Computed values

At the r2SCAN level, K2NiF6(110) surface in Fm-3m (thickness t = 11.4 Å) shows an ionization energy of 8.56 eV.

At the PBEsol level, a 2D sheet of Mg2Ga2S2Se3 shows an ionization energy of 4.88 eV.

At the EV93 level, K2CdSiTe4(100) surface in I-42m (thickness t = 4.2 Å) shows an ionization energy of 4.83 eV.

At the PBEsol level, YHOSe(100) surface in P2_1/m (thickness t = 20.6 Å) shows an ionization energy of 5.18 eV.

At the r2SCAN level, the Al(Ga)⁰ defect in a sheet of GaAlSe3 (60-atom supercell) shows an ionization energy of 6.46 eV.

According to PBEsol, MgLa2VO6(11-20) surface in R-3 (thickness t = 5.5 Å) has an ionization energy of 3.06 eV.

According to mTASK, a 2D sheet of Cu2CrS4 in P-42m (3 monolayers) has an ionization energy of 5.51 eV.

According to PBEsol, the (11-20) surface of SrCaNCl in R3m (7.5 Å film) has an ionization energy of 2.66 eV.

According to LDA, Cs2PbF2Cl2(100) surface in I4/mmm (thickness t = 9.7 Å) has an ionization energy of 5.57 eV.

According to MS2, the Br(Cl) defect in a sheet of LiO2Cl (sublattice concentration 1/8) (remark: doubtful) has an ionization energy of 5.43 eV.

According to HSE06, the (001) surface of Ca3FeN3 in Cmcm (12.4 Å film) has an ionization energy of 3.04 eV.

At the HSE06 level, Cs3RbNa2As2(11-20) surface in P3m1 (thickness t = 5.4 Å) shows an ionization energy of 2.06 eV.

At the LDA level, the (110) surface of Sn3Se4 in C2/m (7.6 Å film) shows an ionization energy of 5.07 eV.

At the optB88-vdW level, the Br(I) defect (2-fold site) in a sheet of ScOI (12.5% Br-doped) (remark: doubtful) shows an ionization energy of 6.02 eV.

According to r2SCAN, ordered SnS0.2Te0.8(11-20) surface in R-3m (thickness t = 8.8 Å) has an ionization energy of 4.61 eV.

At the LDA level, the (110) surface of SnPo in F-43m (10.2 Å film) shows an ionization energy of 5.01 eV.

At the rVV10 level, a 2D sheet of rhombohedral InSe (2 monolayers) shows an ionization energy of 5.74 eV.

At the LDA level, a 2D sheet of ordered ZrSe1.5Te0.5 in Cc (2 monolayers) shows an ionization energy of 5.41 eV.

At the PBEsol level, the (100) surface of KAg2VO4 in I-42m (11.6 Å film) shows an ionization energy of 5.10 eV.

At the HSE06 level, CaSn2Te3(11-20) surface in P-3m1 (thickness t = 8.9 Å) shows an ionization energy of 4.78 eV.

According to HSE06, Cs2PdSb2(010) surface in Cmcm (thickness t = 7.5 Å) has an ionization energy of 2.57 eV.

According to HSE06, YGe2NbO6(010) surface in Amm2 (thickness t = 12.4 Å) has an ionization energy of 6.70 eV.

At the EV93 level, the (010) surface of CsCNSe in Pnma (12.7 Å film) shows an ionization energy of 4.76 eV.

At the r2SCAN+D3(BJ) level, a 2D sheet of α-As (1L nanosheet) shows an ionization energy of 5.68 eV.